Relaxed structures from a DFT study of N on O's site near the interface of amorphous HfO2 on amorphous InGaZn4O7

They can include metastable forms and reference structures, such as a clean host or a free molecule. Learned potentials proposed many of the starting structures, and made any amorphous part.

A periodic cell (Ga11Hf40In11NO156Zn44, charge +5), relaxed in HSE06:
263
Lattice="11 0 0 0 11 0 0 0 26.5684" pbc="T T T"
O 3.288 6.451 0.267
O 0.235 6.968 0.466
O 6.668 8.81 0.757
In 1.687 2.394 0.908
O 9.821 9.305 0.957
Zn 7.5 7.056 1.11
Zn 2.962 8.263 1.235
O 1.995 9.973 1.161
O 6.275 5.577 1.315
Zn 0.168 10.715 1.298
Zn 6.159 1.665 1.393
O 1.58 4.4 1.423
In 7.986 10.274 1.618
O 5.311 10.822 1.61
Zn 4.506 5.986 1.891
O 0.002 1.516 2.044
Zn 10.324 7.673 2.177
Zn 3.466 10.996 2.222
O 5.453 3.153 2.329
O 7.959 1.205 2.379
O 2.749 1.754 2.535
Zn 6.992 4.274 2.64
O 8.972 3.992 2.699
O 8.562 7.131 2.732
O 4.163 7.772 2.653
Zn 5.555 9.008 2.693
Ga 9.39 2.24 2.807
Zn 1.564 5.089 3.215
O 3.576 5.362 3.526
O 0.219 6.433 3.607
O 7.119 9.764 3.559
In 3.902 3.179 3.679
Zn 1.093 1.81 3.795
O 10.378 9.111 3.897
O 4.103 10.43 4.018
In 9.085 5.602 4.119
Zn 5.9 0.171 4.364
O 1.87 3.494 4.4
O 10.101 1.795 4.523
O 7.117 4.8 4.548
O 2.267 8.274 4.548
Zn 8.38 8.673 4.567
Ga 3.6 6.888 4.678
Ga 0.485 7.872 4.763
Zn 10.279 10.862 4.771
O 5.151 2.025 4.953
O 1.383 0.217 5.104
Ga 2.829 9.929 5.191
Zn 6.509 3.292 5.515
O 5.151 7.372 5.524
O 8.357 7.084 5.645
O 10.142 4.884 5.822
Zn 1.141 4.603 5.898
Zn 6.563 6.081 6.009
Zn 9.674 2.988 6.12
O 8.959 10.272 6.071
O 2.512 6.023 6.181
O 6.095 10.8 6.332
O 0.167 7.837 6.563
Ga 1.268 1.272 6.665
Zn 4.76 1.274 6.717
O 7.875 2.33 6.705
Zn 5.439 8.914 6.679
Ga 7.779 0.422 6.913
O 0.581 2.938 6.913
O 5.434 4.464 6.852
O 3.372 9.384 6.892
In 9.531 6.475 7.303
O 2.947 1.03 7.362
Zn 10.297 9.486 7.379
Zn 3.775 5.213 7.494
Zn 2.049 7.618 7.559
O 0.107 0.283 7.694
O 7.71 5.436 7.955
O 6.399 8.273 8.287
In 6.627 3.614 8.422
O 5.293 1.975 8.475
Ga 2.737 10.4 8.46
O 7.763 0.193 8.722
Zn 0.714 3.829 8.725
O 10.749 5.511 8.713
O 9.439 8.337 8.745
O 3.518 6.847 8.817
O 1.466 9.081 8.802
O 2.683 4.104 8.865
Zn 3.383 2.305 9.186
Ga 0.3 0.875 9.443
Zn 4.688 8.312 9.366
Zn 5.827 0.464 9.545
In 6.79 6.419 9.522
O 4.261 10.203 9.575
O 2.111 0.732 9.791
In 7.759 9.296 9.781
O 10.792 2.552 9.851
O 5.398 4.874 10
In 10.949 8.912 10.274
Zn 8.306 1.307 10.413
O 7.388 3.069 10.393
In 3.35 5.463 10.425
Ga 10.316 5.873 10.431
O 10.182 10.856 10.432
O 8.46 6.1 10.824
O 6.126 7.961 10.777
O 0.539 7.097 11.041
O 4.051 2.103 11.061
O 6.958 10.939 11.071
Zn 5.588 3.318 11.352
O 8.976 8.869 11.511
In 3.404 10.997 11.489
Zn 8.439 4.247 11.573
O 10.427 4.525 11.713
Zn 10.783 2.593 11.804
O 1.672 9.789 11.898
O 2.278 4.617 12.047
O 3.748 6.896 12.047
Zn 2.082 7.915 12.073
O 9.095 1.583 12.289
Zn 9.41 10.605 12.287
Zn 2.711 2.684 12.41
Ga 5.198 7.987 12.423
Zn 8.291 7.347 12.451
O 4.746 9.755 12.547
Zn 6.375 10.817 12.92
Zn 0.548 5.492 13.028
O 0.979 1.764 13.119
O 5.117 4.073 13.135
O 6.532 7.169 13.411
O 3.706 0.956 13.475
O 8.147 4.123 13.513
Zn 1.072 10.782 13.514
Zn 3.455 5.175 13.576
O 6.458 1.684 13.652
O 1.354 7.21 13.726
Ga 8.187 2.279 13.77
O 9.547 6.646 13.784
Zn 6.454 5.178 13.887
O 10.209 10.035 14.01
Zn 10.657 8.128 14.286
O 2.917 3.247 14.372
O 7.125 9.788 14.444
Hf 4.783 2.332 14.618
Zn 4.056 10.356 14.634
O 10.935 4.263 14.655
O 4.453 8.366 14.783
Hf 1.096 2.709 15.029
O 2.07 10.017 15.01
O 9.061 1.475 15.165
Hf 9.213 5.263 15.22
Hf 2.531 7.846 15.326
O 3.076 5.901 15.394
O 7.211 5.963 15.532
Hf 6.497 7.938 15.503
Hf 8.754 10.318 15.5
O 4.863 0.823 16.016
O 5.099 3.887 15.993
O 0.523 8.104 16.088
O 8.487 8.347 16.09
O 8.1 3.812 16.164
O 0.6 1.238 16.308
O 1.966 3.352 16.765
O 7.774 0.329 17.029
Hf 3.395 4.756 17.033
O 9.617 5.978 17.034
O 5.402 6.647 17.007
Hf 1.213 10.228 16.969
Hf 8.812 2.209 17.14
O 2.887 8.793 17.1
O 5.875 9.168 17.058
O 10.065 10.048 17.152
Hf 6.571 4.81 17.27
Hf 10.117 7.875 17.556
Hf 5.789 0.108 17.672
O 10.287 3.548 17.952
Hf 4.437 8.022 18.127
Hf 0.954 2.205 18.306
O 7.303 2.863 18.322
O 2.921 6.305 18.324
O 1.903 0.444 18.379
O 4.898 4.406 18.415
O 9.972 1.247 18.57
O 0.691 8.919 18.562
O 7.611 5.818 18.885
O 4.516 10.007 18.921
O 8.664 8.519 19.005
O 2.277 3.812 19.106
Hf 9.534 5.018 19.147
O 0.014 6.486 19.075
Hf 8.99 10.594 19.096
O 5.032 1.643 19.184
O 7.092 0.19 19.353
Hf 1.708 5.705 19.907
O 5.431 7.508 19.885
Hf 4.154 3.407 19.957
Hf 7.101 2.101 20.298
Hf 7.525 7.401 20.296
Hf 1.11 9.219 20.415
Hf 4.387 0.146 20.527
O 0.779 1.918 20.451
O 8.602 3.555 20.508
O 10.339 10.207 20.561
O 10.914 4.473 20.684
O 2.513 7.657 20.718
O 5.886 3.767 21.025
O 9.086 6.388 21.022
O 8.746 1.033 21.098
O 3.35 4.984 21.073
O 2.451 10.513 21.068
O 3.482 1.915 21.23
Hf 10.108 2.518 21.362
O 5.949 0.881 21.621
Hf 4.407 7.593 21.657
O 7.848 9.324 21.686
O 4.914 9.515 21.745
Hf 1.829 1.167 22.03
O 1.191 5.955 22.198
O 6.552 6.891 22.173
O 0.288 8.898 22.32
Hf 10.107 5.478 22.48
Hf 9.496 10.261 22.486
Hf 6.199 4.631 22.825
O 10.921 1.035 22.881
Hf 6.422 10.391 22.859
O 1.732 3.027 23.047
Hf 2.834 4.717 22.981
O 10.162 3.552 23.145
O 4.422 6.087 23.06
O 7.083 3.007 23.359
Hf 1.343 7.652 23.405
O 8.257 5.493 23.516
O 3.271 8.215 23.463
O 8.083 0.289 23.581
O 4.462 3.63 23.571
O 2.643 0.597 23.909
O 9 8.626 23.987
Hf 7.454 7.318 24.116
O 10.733 6.634 24.224
O 5.583 0.541 24.401
O 6.047 8.819 24.409
Hf 0.46 2.511 24.556
O 2.388 5.974 24.581
Hf 4.063 2.023 24.809
Hf 7.393 1.893 24.952
O 5.957 6.059 25.014
Hf 4.18 7.109 24.989
O 1.027 8.842 25.082
O 9.994 10.495 25.101
O 9.597 1.548 25.345
Zn 9.137 4.909 25.39
O 2.399 3.07 25.572
O 10.995 4.163 25.616
Hf 2.3 10.413 25.58
Hf 10.125 8.196 25.679
N 9.723 0.377 25.88
O 8.543 6.872 25.922
O 5.583 2.638 25.975
O 7.969 3.559 25.969
O 3.859 8.933 26.005
O 0.998 0.932 26.061
Hf 5.55 10.219 26.156
O 3.829 0.539 26.258
Zn 6.281 4.477 26.301
O 7.229 0.388 26.442
Hf 1.374 5.505 26.377

A periodic cell (Ga11Hf40In11NO156Zn44, charge +4, net moment 1 μB), relaxed in HSE06:
263
Lattice="11 0 0 0 11 0 0 0 26.5684" pbc="T T T"
O 3.281 6.456 0.275
O 0.223 6.961 0.491
O 6.677 8.805 0.743
In 1.735 2.437 0.894
O 9.81 9.282 0.942
Zn 7.514 7.051 1.104
O 1.946 9.986 1.127
Zn 0.063 10.857 1.057
Zn 2.922 8.278 1.219
O 6.274 5.578 1.332
Zn 6.128 1.631 1.38
O 1.605 4.429 1.423
In 8 10.281 1.58
O 5.253 10.785 1.605
Zn 4.497 6 1.884
O 0.006 1.58 2.013
Zn 10.324 7.699 2.174
Zn 3.412 10.968 2.214
O 5.454 3.13 2.328
O 7.971 1.194 2.388
O 2.754 1.756 2.531
Zn 6.981 4.261 2.641
Zn 5.55 9.005 2.625
O 8.96 4.002 2.694
O 4.132 7.784 2.651
Ga 9.393 2.252 2.783
O 8.556 7.143 2.75
Zn 1.564 5.095 3.218
O 3.579 5.362 3.528
O 7.102 9.757 3.531
O 0.209 6.426 3.619
In 3.898 3.173 3.675
Zn 1.083 1.802 3.766
O 10.347 9.091 3.917
O 4.064 10.455 4.027
In 9.084 5.594 4.117
Zn 5.879 0.146 4.348
O 1.862 3.49 4.396
O 10.093 1.799 4.509
O 7.11 4.796 4.548
Zn 8.355 8.616 4.483
O 2.246 8.276 4.555
Ga 3.591 6.903 4.658
Zn 10.241 10.86 4.742
Ga 0.466 7.866 4.773
O 5.144 2.024 4.954
O 1.356 0.218 5.1
Ga 2.802 9.936 5.194
Zn 6.496 3.291 5.512
O 5.134 7.377 5.525
O 8.34 7.08 5.646
O 10.132 4.882 5.827
Zn 1.134 4.598 5.892
Zn 6.549 6.085 5.995
Zn 9.663 2.982 6.105
O 8.948 10.299 6.077
O 2.497 6.025 6.177
O 6.079 10.801 6.327
O 0.153 7.838 6.576
Ga 1.248 1.269 6.657
Zn 4.741 1.27 6.707
O 7.861 2.34 6.71
Zn 5.426 8.919 6.675
Ga 7.759 0.43 6.913
O 0.565 2.935 6.914
O 5.428 4.478 6.85
O 3.351 9.387 6.895
In 9.517 6.475 7.303
O 2.93 1.035 7.361
Zn 10.258 9.493 7.365
Zn 3.764 5.223 7.486
Zn 2.037 7.623 7.556
O 0.114 0.269 7.706
O 7.707 5.438 7.969
O 6.383 8.279 8.288
In 6.62 3.618 8.415
O 5.28 1.984 8.462
Ga 2.718 10.405 8.462
O 7.742 0.203 8.725
Zn 0.698 3.836 8.721
O 10.737 5.52 8.721
O 9.42 8.346 8.746
O 3.508 6.85 8.813
O 1.471 9.071 8.827
O 2.668 4.112 8.861
Zn 3.369 2.313 9.177
Ga 0.29 0.879 9.448
Zn 4.671 8.318 9.365
Zn 5.806 0.48 9.547
In 6.779 6.426 9.525
O 4.249 10.21 9.573
O 2.101 0.738 9.795
In 7.736 9.306 9.783
O 10.784 2.557 9.852
O 5.382 4.885 9.998
In 10.93 8.914 10.268
Zn 8.284 1.316 10.421
O 7.374 3.081 10.391
In 3.334 5.472 10.424
Ga 10.298 5.88 10.438
O 10.171 10.86 10.435
O 8.445 6.108 10.834
O 6.109 7.967 10.778
O 4.044 2.114 11.047
O 0.517 7.106 11.058
O 6.933 10.955 11.075
Zn 5.571 3.336 11.344
In 3.394 0 11.488
O 8.952 8.877 11.508
Zn 8.425 4.253 11.582
O 10.416 4.532 11.718
Zn 10.773 2.6 11.806
O 1.66 9.802 11.909
O 3.726 6.908 12.04
O 2.272 4.621 12.051
Zn 2.063 7.929 12.09
O 9.079 1.594 12.286
Zn 9.395 10.611 12.288
Zn 2.711 2.684 12.415
Ga 5.181 7.988 12.425
Zn 8.27 7.36 12.463
O 4.734 9.756 12.548
Zn 6.363 10.822 12.931
Zn 0.543 5.506 13.032
O 0.974 1.774 13.117
O 5.11 4.067 13.135
O 6.504 7.153 13.411
O 3.715 0.967 13.451
O 8.141 4.132 13.516
Zn 1.053 10.792 13.524
Zn 3.445 5.17 13.587
O 6.482 1.671 13.718
O 1.339 7.227 13.746
Ga 8.209 2.29 13.796
O 9.528 6.672 13.797
Zn 6.445 5.166 13.91
O 10.193 10.048 14.007
Zn 10.645 8.147 14.308
O 2.906 3.243 14.378
O 7.137 9.748 14.406
Hf 4.778 2.333 14.63
O 10.937 4.296 14.648
Zn 4.028 10.368 14.637
O 4.434 8.377 14.791
Hf 1.074 2.72 15.03
O 2.055 10.023 15.019
O 9.193 1.535 15.147
Hf 9.216 5.282 15.233
O 3.073 5.912 15.395
Hf 2.52 7.86 15.352
O 7.214 5.977 15.542
Hf 6.488 7.947 15.497
Hf 8.734 10.345 15.504
O 4.772 0.819 16.017
O 5.105 3.893 15.989
O 0.512 8.137 16.116
O 8.469 8.373 16.115
O 8.107 3.823 16.156
O 0.633 1.243 16.312
O 7.619 0.48 16.788
O 1.941 3.394 16.757
Hf 3.398 4.769 17.038
O 9.629 6.007 17.039
O 5.391 6.647 17.009
O 5.863 9.176 17.043
Hf 1.202 10.26 16.986
Hf 8.799 2.208 17.13
O 2.869 8.798 17.133
O 10.023 10.089 17.145
Hf 6.582 4.82 17.288
Hf 5.776 0.125 17.642
Hf 10.088 7.918 17.568
O 10.285 3.559 17.958
Hf 4.443 8.021 18.14
Hf 0.961 2.225 18.303
O 7.311 2.93 18.319
O 2.926 6.302 18.332
O 1.941 0.483 18.363
O 4.902 4.399 18.416
O 9.972 1.238 18.544
O 0.624 9.007 18.611
O 7.629 5.853 18.884
O 4.547 9.994 18.934
O 2.292 3.802 19.1
O 0.037 6.512 19.094
O 8.701 8.559 19.057
O 7.191 0.236 19.23
O 5.053 1.623 19.174
Hf 9.546 5.036 19.153
Hf 9.093 10.61 19.285
Hf 1.715 5.684 19.93
O 5.455 7.502 19.886
Hf 4.161 3.384 19.953
Hf 7.122 2.104 20.256
Hf 7.551 7.429 20.328
O 0.777 1.929 20.439
Hf 4.39 0.124 20.531
O 8.608 3.578 20.516
Hf 1.128 9.154 20.47
O 10.925 4.476 20.678
O 2.542 7.614 20.733
O 10.441 10.261 20.726
O 8.757 1.055 21.039
O 5.903 3.743 21.014
O 9.1 6.391 21.033
O 3.364 4.945 21.08
O 2.454 10.48 21.063
O 3.482 1.887 21.214
Hf 10.114 2.529 21.364
O 5.994 0.845 21.567
Hf 4.455 7.559 21.681
O 7.921 9.36 21.671
O 4.936 9.497 21.746
Hf 1.815 1.146 22.02
O 1.216 5.9 22.209
O 6.567 6.921 22.182
O 0.327 8.816 22.375
Hf 10.112 5.475 22.502
Hf 9.575 10.222 22.665
Hf 6.231 4.574 22.817
Hf 6.465 10.375 22.834
O 10.914 1.045 22.872
O 1.728 2.994 23.033
Hf 2.861 4.657 22.993
O 10.165 3.557 23.148
O 4.467 6.031 23.071
O 7.111 2.967 23.379
Hf 1.402 7.574 23.428
O 3.323 8.168 23.45
O 4.496 3.567 23.525
O 8.248 5.473 23.519
O 8.109 0.264 23.603
O 2.631 0.559 23.885
O 9.008 8.547 23.956
O 10.759 6.582 24.247
Hf 7.454 7.282 24.159
O 5.607 0.515 24.375
O 6.077 8.815 24.406
Hf 0.446 2.476 24.579
O 2.426 5.925 24.585
Hf 4.097 1.994 24.799
Hf 7.483 1.863 24.982
Hf 4.191 7.082 25.007
O 10.225 10.395 24.994
O 5.963 6.056 25.072
O 1.15 8.685 25.134
O 9.637 1.518 25.306
Zn 9.168 4.915 25.434
O 2.453 3.079 25.547
O 0.016 4.141 25.642
Hf 2.28 10.396 25.569
Hf 10.168 8.228 25.661
N 9.738 0.281 25.848
O 8.572 6.871 25.939
O 5.589 2.637 25.967
O 7.996 3.559 25.99
O 3.867 8.913 25.998
O 1.067 0.978 26.07
Hf 5.54 10.201 26.124
O 3.837 0.5 26.22
Zn 6.291 4.45 26.325
Hf 1.365 5.521 26.372
O 7.152 0.431 26.492

A periodic cell (Ga11Hf40In11NO156Zn44, charge +4, net moment 1 μB), relaxed in HSE06:
263
Lattice="11 0 0 0 11 0 0 0 26.5684" pbc="T T T"
O 3.295 6.564 0.242
O 0.391 7.252 0.579
In 1.694 2.612 0.847
O 6.643 8.904 0.766
O 9.819 9.421 1.021
Zn 7.506 7.149 1.136
O 1.934 10.061 1.104
Zn 0.079 10.986 1.085
Zn 2.845 8.324 1.219
Zn 6.135 1.676 1.447
O 1.619 4.59 1.374
O 6.27 5.671 1.353
In 7.984 10.358 1.606
O 5.22 10.862 1.614
Zn 4.474 6.083 1.864
O 0.005 1.711 2.014
Zn 3.378 0.067 2.197
Zn 10.336 7.83 2.238
O 5.451 3.204 2.304
O 7.959 1.258 2.434
O 2.732 1.866 2.466
Zn 6.968 4.345 2.645
O 4.088 7.856 2.64
Zn 5.506 9.077 2.621
O 8.943 4.073 2.708
Ga 9.384 2.329 2.796
O 8.563 7.228 2.771
Zn 1.561 5.163 3.194
O 3.582 5.418 3.518
O 7.072 9.807 3.54
O 0.193 6.462 3.646
Zn 1.082 1.871 3.75
In 3.888 3.235 3.651
O 10.354 9.131 3.956
O 4.027 10.525 4.01
In 9.076 5.657 4.127
Zn 5.85 0.19 4.35
O 1.852 3.555 4.377
O 10.084 1.845 4.513
Zn 8.329 8.667 4.502
O 7.099 4.846 4.559
O 2.237 8.309 4.566
Ga 3.583 6.94 4.664
Zn 10.236 10.912 4.746
Ga 0.464 7.889 4.804
O 5.122 2.07 4.937
O 1.349 0.271 5.08
Ga 2.787 9.977 5.185
Zn 6.479 3.331 5.5
O 5.126 7.41 5.528
O 8.329 7.122 5.662
O 10.113 4.914 5.839
Zn 1.111 4.63 5.882
Zn 6.538 6.12 6.016
Zn 9.643 3.017 6.105
O 8.926 10.334 6.066
O 2.487 6.049 6.178
O 6.053 10.835 6.326
O 0.146 7.85 6.599
Ga 1.237 1.293 6.653
Zn 4.717 1.314 6.697
O 7.839 2.369 6.712
Zn 5.41 8.951 6.683
Ga 7.736 0.459 6.907
O 0.548 2.955 6.906
O 5.411 4.486 6.85
O 3.339 9.416 6.883
In 9.501 6.488 7.32
Zn 10.229 9.508 7.345
O 2.916 1.055 7.363
Zn 3.746 5.221 7.481
Zn 2.031 7.625 7.558
O 0.115 0.266 7.692
O 7.682 5.449 7.97
O 6.366 8.282 8.29
In 6.612 3.614 8.405
O 5.266 1.987 8.466
Ga 2.709 10.406 8.455
O 7.729 0.208 8.717
Zn 0.672 3.819 8.724
O 10.696 5.492 8.739
O 9.401 8.338 8.712
O 3.494 6.834 8.814
O 1.479 9.059 8.834
O 2.647 4.095 8.856
Zn 3.349 2.297 9.189
Ga 0.28 0.853 9.445
Zn 4.656 8.298 9.363
Zn 5.791 0.472 9.537
In 6.771 6.395 9.555
O 4.243 10.196 9.565
O 2.089 0.718 9.794
In 7.714 9.29 9.752
O 10.781 2.53 9.868
O 5.362 4.856 9.992
In 10.911 8.866 10.236
Zn 8.268 1.304 10.415
O 7.372 3.068 10.388
In 3.311 5.438 10.411
O 10.155 10.81 10.397
Ga 10.281 5.839 10.465
O 6.082 7.929 10.78
O 8.429 6.057 10.866
O 0.514 7.074 11.041
O 4.036 2.064 11.053
O 6.921 10.925 11.062
Zn 5.565 3.296 11.316
O 8.911 8.812 11.461
In 3.39 10.953 11.484
Zn 8.421 4.208 11.622
Zn 10.787 2.565 11.826
O 10.419 4.499 11.75
O 1.659 9.783 11.914
O 3.704 6.85 12.04
O 2.275 4.556 12.054
Zn 2.054 7.911 12.074
Zn 9.368 10.555 12.224
O 9.087 1.554 12.274
Zn 2.722 2.629 12.449
Ga 5.17 7.918 12.427
Zn 8.248 7.33 12.494
O 4.712 9.682 12.551
Zn 6.361 10.723 12.914
Zn 0.578 5.452 13.048
O 5.128 3.977 13.114
O 0.976 1.752 13.163
O 6.456 7.039 13.423
O 3.719 0.901 13.457
Zn 3.506 5.138 13.516
Zn 1.011 10.75 13.531
O 8.162 4.061 13.56
O 6.518 1.562 13.739
O 1.327 7.205 13.72
Ga 8.235 2.218 13.811
Zn 6.452 5.061 13.949
O 9.48 6.642 13.851
O 10.162 9.963 13.899
Zn 10.65 8.099 14.324
O 7.13 9.584 14.336
O 2.949 3.186 14.432
Hf 4.81 2.225 14.627
Zn 4.005 10.297 14.647
O 10.971 4.286 14.678
O 4.405 8.345 14.845
O 2.004 9.964 15.044
Hf 1.114 2.719 15.075
O 9.21 1.44 15.157
Hf 9.237 5.235 15.285
O 3.105 5.879 15.29
Hf 2.463 7.803 15.363
Hf 8.716 10.28 15.426
Hf 6.452 7.858 15.504
O 7.232 5.892 15.581
O 5.188 3.828 15.915
O 4.776 0.739 16.041
O 0.528 7.84 16.146
O 8.197 3.73 16.21
O 8.399 8.326 16.191
O 0.671 1.274 16.378
O 7.589 0.375 16.73
O 10.223 9.957 16.702
O 1.95 3.437 16.82
Hf 3.469 4.756 16.92
O 5.314 6.525 16.977
Hf 1.236 10.287 17.029
O 9.646 5.965 17.12
O 5.84 9.077 17.058
Hf 8.815 2.033 17.172
O 2.778 8.75 17.192
Hf 6.593 4.67 17.266
Hf 10.045 7.965 17.509
Hf 5.805 0.045 17.666
O 10.261 3.415 18.061
Hf 4.394 7.944 18.117
O 7.275 2.793 18.28
O 2.924 6.19 18.26
O 1.998 0.503 18.416
Hf 0.972 2.209 18.358
O 4.869 4.242 18.36
O 9.94 0.931 18.532
O 0.362 9.21 18.693
O 7.596 5.777 18.814
O 4.543 9.91 18.928
Hf 9.585 5.047 19.117
O 0.132 6.565 19.14
O 8.692 8.588 19.135
O 5.057 1.514 19.176
O 2.232 3.701 19.241
O 7.276 0.182 19.253
Hf 9.133 10.559 19.722
O 5.426 7.411 19.817
Hf 4.132 3.273 19.938
Hf 1.795 5.628 19.923
Hf 7.119 2.044 20.23
Hf 7.477 7.307 20.175
O 8.605 3.545 20.437
Hf 4.307 0.016 20.52
O 0.6 1.921 20.472
Hf 1.048 8.888 20.483
O 2.651 7.539 20.587
O 10.915 4.551 20.712
O 5.923 3.672 20.925
O 9.029 6.299 20.883
O 3.331 1.743 21.106
O 3.49 4.919 21.077
O 2.385 10.27 21.125
O 8.793 1.101 21.161
O 10.67 10.264 21.167
O 5.914 0.838 21.542
Hf 10.078 2.701 21.49
Hf 4.488 7.478 21.659
O 4.986 9.425 21.71
O 8.001 9.588 21.732
Hf 1.67 1.002 21.939
O 0.15 7.876 22.03
O 6.584 6.867 22.069
O 1.387 5.776 22.271
Hf 10.242 5.78 22.36
Hf 6.231 4.585 22.665
Hf 6.424 10.407 22.823
O 1.765 2.946 22.929
Hf 9.505 10.411 22.926
O 10.855 1.175 23.012
Hf 2.909 4.61 23.012
O 4.552 5.99 23.124
O 10.259 3.82 23.22
O 7.281 3.133 23.349
O 4.59 3.479 23.348
O 3.356 8.131 23.38
O 8.454 5.696 23.495
Hf 1.451 7.527 23.499
O 8.006 0.407 23.688
O 2.59 0.585 23.846
O 9.172 8.591 23.922
Hf 7.551 7.357 24.234
O 5.576 0.55 24.36
O 6.128 8.878 24.383
Hf 0.555 2.53 24.554
O 2.506 5.966 24.59
O 10.968 6.592 24.576
Hf 4.114 2.025 24.722
O 1.072 8.977 24.877
Hf 7.437 2.004 25.015
Zn 9.307 4.67 25.031
Hf 4.261 7.146 25.003
O 6.049 6.198 25.132
O 10.024 10.51 25.131
O 9.617 1.669 25.377
O 2.512 3.147 25.428
Hf 2.305 10.496 25.565
O 0.107 4.122 25.731
O 5.595 2.787 25.845
Hf 10.202 8.36 25.753
O 3.854 9.005 25.93
N 9.71 0.483 25.986
O 8.024 3.691 25.979
O 8.559 7.182 26
O 1.088 1.08 26.067
Hf 5.532 10.284 26.135
O 3.86 0.607 26.209
Zn 6.337 4.573 26.324
Hf 1.31 5.694 26.307
O 7.111 0.56 26.523
